Formula & System & Functional & Lowest q = 0 optical phonon frequency ν$_{opt}$ (minus sign if imaginary) [cm^-1] \\
\hline
fluorite-type CoSi$_2$ & (001) in-plane biaxial strain of -2% & SevenNet-0 (machine-learned potential) & 201.4 \\